| Formula | Symmetry | Case | Method | Remark | Result |
|---|---|---|---|---|---|
| A15 PtTa3 | - | Pd_Pt, 1 of 8 replaced | r2SCAN+SOC | - | DOS near E_F (about ±0.4 eV) 0.913 states/eV per atom |
| PtHfGe | P31m | Ir_Pt, 1 of 9 replaced | hybrid DFT (HSE06) | doubtful: the cells may differ in a second way, such as a distortion that only some of them made, so their differences needn't come from the stated change | DOS near E_F (about ±0.4 eV) 0.262 states/eV per atom |
| Cr5V3 | Cmmm | neutral Va_Cr (site 1 of 3), 32 atoms per supercell | HSE12s | doubtful: the run may have ended in a false, metastable or unconverged electronic or spin state | DOS near E_F (about ±0.4 eV) 0.606 states/eV per atom |
| RuB | P-6m2 | N_B, doped with 12.5% nitrogen | DFT (PBEsol) | - | DOS near E_F (about ±0.4 eV) 0.324 states/eV per atom |
| Si8C7Ge | Pmm2 | N substituting for C (site 2 of 5), 1 in 14 | hybrid DFT (HSE06) | - | DOS near E_F (about ±0.4 eV) 0.088 states/eV per atom |
| L10 PtCo | P4/mmm | Mn_Pt, doped with 25% manganese | DFT (LDA) | - | DOS near E_F (about ±0.4 eV) 1.561 states/eV per atom; spin polarisation near the Fermi level 1.87 %; total magnetization of the cell 7.781 Bohr magnetons; largest on-site spin moment 2.513 Bohr magnetons |
| SnSc6Se5 | C2/m | neutral Va_Se (site 1 of 3), 36 atoms per supercell | r2SCAN+D3(BJ) | - | DOS near E_F (about ±0.4 eV) 0.534 states/eV per atom |
| Au2Pd16Mg9Ca9Si18 | C2/m | two solute atoms far from each other | BEEF-vdW | - | DOS near E_F (about ±0.4 eV) 0.416 states/eV per atom |
| In5PdCa | P4/mmm | - | DFT (r2SCAN) | - | DOS near E_F (about ±0.4 eV) 0.328 states/eV per atom |
| RhZn7 | Fm-3m | neutral Rh-on-Zn antisite (next to 12 Zn), 32-atom cell | mBEEF | - | DOS near E_F (about ±0.4 eV) 0.355 states/eV per atom |
| IrBaO3 | P63mc | - | DFT (LDA) | - | DOS near E_F (about ±0.4 eV) 0.456 states/eV per atom |
| Mn3Si | Fm-3m | Fe_Si, 1 of 8 replaced | rev-vdW-DF2 | doubtful | DOS near E_F (about ±0.4 eV) 1.032 states/eV per atom; spin polarisation near the Fermi level 67.56 %; total magnetization of the cell 11.95 Bohr magnetons; largest on-site spin moment 2.486 Bohr magnetons |
| Cu7Ir | Fm-3m | - | DFT (PBEsol) | - | DOS near E_F (about ±0.4 eV) 0.513 states/eV per atom |
| Cu9Ag | Pmmm | - | DFT (r2SCAN) | - | DOS near E_F (about ±0.4 eV) 0.281 states/eV per atom |
| Al2NiO4 | I41/amd | Sn_Ni, 1 of 4 replaced | MS-B86bl | - | DOS near E_F (about ±0.4 eV) 0.249 states/eV per atom; spin polarisation near the Fermi level -72.86 %; total magnetization of the cell 4.658 Bohr magnetons; largest on-site spin moment 1.480 Bohr magnetons |
| RuZr6Te2 | P31m | Br_Te, 1 of 6 replaced | HSEsol | - | DOS near E_F (about ±0.4 eV) 0.545 states/eV per atom |
| SnPd5 | Cmmm | neutral Va_Pd (site 3 of 3), 36 atoms per supercell | HISS | - | DOS near E_F (about ±0.4 eV) 0.357 states/eV per atom |
| InAlSr2 | Cm | - | DFT (r2SCAN) | - | DOS near E_F (about ±0.4 eV) 0.616 states/eV per atom |
| PtCaSiGe2 | I4mm | Sc_Ca, 1 of 5 replaced | r2SCAN+SOC | - | DOS near E_F (about ±0.4 eV) 0.287 states/eV per atom |
| Zn4Y3Mg | R-3m | neutral Y_Zn (14-fold site), 32 atoms per supercell | BEEF-vdW | - | DOS near E_F (about ±0.4 eV) 0.738 states/eV per atom |
| TiCu2Al | P63/mmc | - | DFT (PBEsol) | - | DOS near E_F (about ±0.4 eV) 0.461 states/eV per atom |
| IrMoO5 | Amm2 | Al substituting for Ir, 1 in 4 | DFT (LDA) | doubtful | DOS near E_F (about ±0.4 eV) 0.323 states/eV per atom |
| Ti4GeN3 | P63/mmc | - | MGGAC | - | DOS near E_F (about ±0.4 eV) 0.456 states/eV per atom |
| Ni3Sn-type InTi3 | - | Na_Ti, doped with 5.56% sodium | hybrid DFT (HSE06) | - | DOS near E_F (about ±0.4 eV) 0.713 states/eV per atom |